DFT results

| compound | symmetry | system | method | mean of the two principal surface stresses (tension positive) [N/m] |
|---|---|---|---|---|
| monoclinic Sr2Pd2In | C2/c, no. 15 | (001)-oriented surface, terminated by half a plane of In, with Sr beneath | r2SCAN | 1.0 |
| Mn3Sb4(N2H4)2(OH)2S8 | P-1 | (001) surface, ending in Sb over S, S, Sb and S | r2SCAN+rVV10 | 0.0 |
| tetragonal Ba2Ag2NiO2Se2 | I4/mmm, no. 139 | (001)-oriented surface, terminated by half a plane of Ag, with Se beneath | r2SCAN | 0.0 |
| tetragonal Sc5Si2Te | I4/mcm, no. 140 | (101)-oriented surface, terminated by half a plane of Sc, with Sc and Si beneath | r2SCAN | 0.7 |
| Na2Te2O5 | C2/c | (001) surface, ending in O over Te, Na, 2 O, O, Te, Na, 2 O, Na, Te, O, 2 O, Na, Te, O and TeO | r2SCAN | 0.3 |
| Sc4CN | P2/m | (100) surface, ending in 2 Sc over CN | r2SCAN | 0.0 |
| tetragonal AgCuIn2Se4 | I-42m, no. 121 | (101)-oriented surface, terminated by half a plane of Cu, with Se beneath | r2SCAN+rVV10 | 0.6 |
| popovite (Cu5O2(AsO4)2) | - | (001)-oriented surface, Cu-terminated, with O beneath | r2SCAN | 1.0 |
| monoclinic C8H40N4O16P4 | P2_1/c, no. 14 | (001)-oriented surface, terminated by H (out of HO), with H, C (out of CH2O), 2 H, H (out of HN), half a plane of C, N (out of HN), 2 H, H2O (out of CH2O), O, O (out of HO) and O beneath | r2SCAN+rVV10 | 0.0 |
| orthorhombic Sc2SbSe | Pnma, no. 62 | (100)-oriented surface, terminated by Sb (out of SbSe), with Sc, Sc, Se (out of SbSe), SbSe, Sc, Sc, Sc, Sc, SbSe and SbSe beneath | r2SCAN | 0.6 |
| ilmenite-type MnSnO3 | - | (10-14)-oriented surface, O-terminated, with 2 O beneath | r2SCAN+U | 2.2 |
| tetragonal V3B2 | P4/mbm, no. 127 | (100)-oriented surface, terminated by half a plane of V, with B beneath | r2SCAN | 2.6 |